DFT results

* Ga3B2NP4 (R3m), (11-20) facet, 3.4 Å slab: r2SCAN+SOC electron affinity (EA) 3.79 eV
* Cu3AsS4 (P-43m), molybdenum substituting for copper (Mo_Cu), on 1 of 12 sublattice sites: LDA DOS near E_F (about ±0.4 eV) 0.353 states/eV per atom